DFT results

bare Ru(0001) surface, NH3 adsorbed on a full inhibitor layer of (dimethylamino)trimethylsilane (bound by SiMe3(NMe2) → SiC5H14N* + ½ H2; 1.9 per nm²), 1.57 nm² cell, gas at 10 Pa by transition-state theory on rev-vdW-DF2//r²SCAN+rVV10 (remark: r2SCAN+rVV10 missed its lab check on layers' densities and losses) → log10 of the equilibrium fractional coverage of the molecular (non-dissociated) precursor state at 250 °C, ignoring its reactions -6.3
perovskite SrTiO3 supercell of 4 formula units with 1 Sr replaced by Bi and another 1 by Li, lowest arrangement found, stress-free, space group Pm by r²SCAN+rVV10 (remark: not checked against measurements) → avg. bond distance for Sr 2.666 Å, shortest bond distance involving strontium 2.468 Å, effective CN of Sr atoms 9.8, largest deviation of Sr from its ideal lattice site 0.30 Å, avg. bond distance for Li 2.182 Å, shortest bond distance involving lithium 2.090 Å
bixbyite In2O3 (Ia-3), O_i center, net spin 1 μB at charge -1 and 0 μB at charge -2 by r2SCAN meta-GGA (remark: one charge is never the lowest (negative U); the host also self-traps holes; such values missed their lab check) → spectral width of the emission at T = 0 K (h⁺ capture, initial q = -2) 0.35 eV
N–Ba pair (neutral atoms, isolated), lowest electronic state found, the interaction energy over the bare nuclei's repulsion by scalar-relativistic r²SCAN (remark: not checked against measurements) → screening function χ at an internuclear separation of 1.1 Å 0.00736, screening function χ at an internuclear separation of 1.2 Å 0.00450, screening function χ at an internuclear separation of 1.3 Å 0.00255, screening function χ at an internuclear separation of 1.4 Å 0.00124, screening function χ at an internuclear separation of 1.5 Å 0.000366, screening function χ at an internuclear separation of 1.6 Å -0.000218
reaction MoCpN* → MoN* + (Cp)* on Mo(111) by harmonic transition-state theory on rev-vdW-DF2 (remark: this method missed its lab check on barriers; DFT didn't follow the whole path) → log10 of the forward rate constant in s⁻¹ at 200 °C 2.9, log10 of the forward rate constant in s⁻¹ at 300 °C 4.6, log10 of the forward rate constant in s⁻¹ at 400 °C 5.9, log10 of the reverse reaction rate per site in s⁻¹ at unit coverages and 300 °C 8.3
the reaction Rh(acac)(CO)2* → Rh(acac)(CO)* + CO* on Rh(211), acac: acetylacetonate by harmonic transition-state theory on optB88-vdW//rev-vdW-DF2 (remark: the same calculation in rev-vdW-DF2 missed its lab check on barriers) → log10 of the forward rate constant in s⁻¹ at 200 °C 12.0, log10 of the forward rate constant in s⁻¹ at 300 °C 12.2, log10 of the forward rate constant in s⁻¹ at 400 °C 12.3, log10 of the reverse reaction rate per site in s⁻¹ at unit coverages and 300 °C 9.4, log10 of the reactive sticking probability at 300 °C 0.0
amorphous SiO2 surface with a Si-CH3 density of 4.1 nm⁻², reaction MoCl5 → MoCl4* + Cl* (opening one of the surface's Si-O bonds), 1.45 nm² cell by r²SCAN+rVV10 (remark: one patch of a glass that a learned potential made; the slab may have a lower form) → Mo–O separation at the saddle point for the bond that forms 1.81 Å, Cl–Si separation at the saddle point for the bond that forms 2.07 Å, Mo–Cl separation at the saddle point for the bond that breaks 3.21 Å, O–Si separation at the saddle point for the bond that breaks 2.70 Å, lower bound on the imaginary frequency of the transition state 34 cm⁻¹
lone Na atom on unsupported monolayer 1H-MoS2 with one S vacancy on the upper face, under 2% in-plane biaxial tension, where it lands from above by r²SCAN+rVV10 (remark: this method missed its lab check) → atom height above the monolayer mid-plane 2.74 Å
polar orthorhombic HfO2 (space group 29) with cation-site Sm at 12.5% and compensating O vacancies on 3.12% of the O sublattice, stress-free, one quasi-random Hf28Sm4O62 cell by r²SCAN+rVV10 → volume per cation 34.22 Å3, avg. polar displacement of anions vs. ideal fluorite lattice sites 0.245 Å
amorphous Al2O3 with 7.2 OH/nm², MoOCl4 adsorbed on a full inhibitor layer of bis(dimethylamino)dimethylsilane (bound by SiMe2(NMe2)2 + H* → SiC4H12N* + C2H7N; 1.8 per nm²), 1.11 nm² cell by optB88-vdW//r²SCAN+rVV10 (remark: not checked against measurements; one patch of a glass that a learned potential made; the slab has a lower form) → adsorption energy for molecular (undissociated) adsorption, negative if favorable -0.91 eV
Ba–Hg pair (neutral atoms, isolated), lowest electronic state found, spin-unrestricted by scalar-relativistic r²SCAN → expectation value of S² at a separation of 2.6 Å 2.01, expectation value of S² at a separation of 2.8 Å 2.01, expectation value of S² at a separation of 3 Å 2.01, expectation value of S² at a separation of 3.25 Å 0.49, expectation value of S² at a separation of 3.5 Å 0.43
decomposition of adsorbed Al(CH3CH(CH3)O)I2 to surface-bound Al(CH3CH(CH3)O)I and one I adatom on the Al-terminated (110) surface of Al3Ti by harmonic transition-state theory on r²SCAN+rVV10//rev-vdW-DF2 (remark: the same calculation in rev-vdW-DF2 missed its lab check on barriers) → log10 of the forward rate constant in s⁻¹ at 200 °C 10.9, log10 of the forward rate constant in s⁻¹ at 300 °C 11.1, log10 of the forward rate constant in s⁻¹ at 400 °C 11.3, log10 of the reverse reaction rate per site in s⁻¹ at unit coverages and 300 °C 12.4, log10 of the reactive sticking probability at 300 °C 0.0